Simulation summary

crystal; symmetry; theory; result
triclinic KPbHF6; P1, triclinic; DFT (r2SCAN); "NN H–F separation 1.03 Å; NN Pb–F separation 2.01 Å; NN K–F separation 2.68 Å"
SmAu2In; Fm-3m; DFT (r2SCAN); "NN Au–In separation 3.04 Å; NN Sm–Au separation 3.04 Å"